Computed values

Q: What does r2SCAN with HSE06 band edges give for the Li_Cd defect in CdSiAsP (I2₁2₁2₁) (at the chemical potential limit most favorable to the defect)?
A: The charge-state +1 formation energy (EF at the VB maximum) is 1.16 eV, the charge-state 0 formation energy (EF at the VB maximum) is 1.03 eV and the charge-state -1 formation energy (EF at the VB maximum) is 1.05 eV.

Q: What does r2SCAN meta-GGA give for D0c Pt₃Al(001) surface (outermost layer 2 Pt, subsurface PtAl)?
A: The workfunction is 5.1 eV.

Q: What does r2SCAN meta-GGA give for NiPdP(101̄0) surface (P6̄2m) (outermost layer Pd, subsurface P)?
A: The surface formation energy is 1.1 J m-2.

Q: What does r2SCAN meta-GGA give for the (100) surface of Cr3CAs (Cmcm) (ending in Cr3CAs over Cr3CAs)?
A: The outward displacement of the outermost Cr atoms relative to the slab centre is -0.14 Å, the outward displacement of the outermost C atoms relative to the slab centre is -0.19 Å and the outward displacement of the outermost As atoms relative to the slab centre is 0.18 Å.

Q: What does r2SCAN meta-GGA give for Ba₂CoRhGa₆(101̄1) surface (R3̄m) (outermost layer Ga, subsurface 2 Ga)?
A: The workfunction is 3.3 eV.

Q: What does r2SCAN+rVV10 give for SbTe₂Se₆ (C2/m)?
A: The E_exf is 20.0 meV/Å^2, the exfoliation energy E_exf is 88 meV atom⁻¹, the interlayer binding energy for an energetically more favourable stacking is 20.6 meV/Å^2, the N(EF) of the monolayer is 0.23 per eV per atom and the monolayer work function is 5.44 eV.

Task: estimate the r2SCAN meta-GGA result for YWN₂(001) surface (Pnma) (outermost layer N, subsurface W).
Answer: workfunction 4.3 eV

Q: What does r2SCAN with HSE06 band edges give for Ga vacancy in BaNdGaO4 (P212121) (in the growth that favours it most) (remark: further charges may be stable)?
A: The charge-state +1 formation energy (EF at the VB maximum) is 1.79 eV, the charge-state 0 formation energy (EF at the VB maximum) is 3.43 eV, the charge-state -1 formation energy (EF at the VB maximum) is 5.07 eV, the charge-state -2 formation energy (EF at the VB maximum) is 6.79 eV and the charge-state -3 formation energy (EF at the VB maximum) is 8.66 eV.

Q: What does r2SCAN meta-GGA give for Y₄IrIn(111) surface (F4̄3m) (outermost layer 3 Y, subsurface In)?
A: The workfunction is 3.0 eV.

Q: What does r2SCAN with HSE06 band edges give for the Al_Hf defect in SrHfO₃ (Pnma)?
A: The number of unpaired electrons (q = +2) is 1, the number of unpaired electrons (q = +1) is 0.00, the number of unpaired electrons (q = 0) is 1 and the number of unpaired electrons (q = -1) is 0.00.

Q: What does r2SCAN with HSE06 band edges give for the V_Se defect in wurtz-stannite Cu₂HgSiSe₄ (Wyckoff position 4b at (0.23, 0.16, 0.36))?
A: The charge-state transition level (2+/0) referenced to the VBM is 0.03 eV and the charge-state transition level (2+/0) under the CBM is 1.01 eV.

Q: What does r2SCAN meta-GGA give for a self-trapped hole polaron in Al₇BN₈ (Cm) (remark: no self-trapped carrier was found)?
A: The polaron binding energy is 0.00 eV.

Q: What does r2SCAN meta-GGA give for a random solid solution of Zn₀.₆₂₅Mg₀.₃₇₅GeAs₂ (I4̄2d)?
A: The ΔEf is -0.3 eV atom⁻¹.

Q: What does r2SCAN+rVV10 give for La₄IrSe₂S(001) surface (P2/m) (outermost layer La, subsurface La and IrS)?
A: The workfunction is 3.0 eV.

Task: estimate the r2SCAN+rVV10 with HSE06 band edges result for K on Ba's site in BaCaMgSbP (Cmc21).
Answer: charge-state transition level (0/-) referenced to the VBM 0.04 eV and charge-state transition level (0/-) under the CBM 1.26 eV

Task: estimate the r2SCAN meta-GGA result for SrLa₂O₄(100) surface (Fd3̄m) (outermost layer half a plane of Sr, subsurface 2 O, from the bulk band edges).
Answer: electron affinity (EA) 0.5 eV

Task: estimate the HSE06 hybrid DFT result for the (100) surface of BeCdSi2As4 (I-4) (ending in 2 As over BeCdSi2, from the bulk band edges).
Answer: ionization potential 5.3 eV

Task: estimate the r2SCAN meta-GGA result for Y vacancy (V_Y) diffusion in orthorhombic YF₃ (3- charge state) (remark: In 64 sites r2SCAN's value is 2.99 eV, so it may not be converged with the cell's size; not checked against measurements).
Answer: migration barrier for the second-shortest hop (3.85 Å) 2.79 eV

Task: estimate the r2SCAN meta-GGA result for Cu₂Se₃(100) surface (Fdd2) (outermost layer Cu, subsurface Se).
Answer: workfunction 4.9 eV

Task: estimate the HSE06 hybrid DFT result for HfOS(111) surface (P2₁3) (outermost layer 3 S, subsurface 3 Hf, from the bulk band edges).
Answer: ionization potential 7.7 eV

Q: What does r2SCAN with HSE06 band edges give for the O_N defect in Ca₄TiN₄ (P1̄) (2i site at (0.12, 0.17, 0.57))?
A: The number of unpaired electrons (q = +1) is 0.00 and the number of unpaired electrons (q = 0) is 1.

Task: estimate the r2SCAN+rVV10 result for UHTeBr (R3m).
Answer: E_exf 18.1 meV/Å^2, exfoliation energy E_exf 60 meV atom⁻¹, vacuum potential jump across the isolated layer 0.91 eV and single-layer total magnetization 2 μB per formula unit

Task: estimate the HSE06 hybrid DFT result for the (010) surface of In2(C2O4)(SeO3)2·4H2O (P-1) (ending in H over O, from the bulk band edges).
Answer: electron affinity (EA) 2.4 eV

Q: What does r2SCAN with HSE06 band edges give for the F_O defect in BaMo₃O₁₀ (P2₁/c) (4e position (0.43, 0.64, 0.92), grown under conditions most conducive to this defect) (remark: further charges may be stable)?
A: The midgap formation energy is -0.65 eV.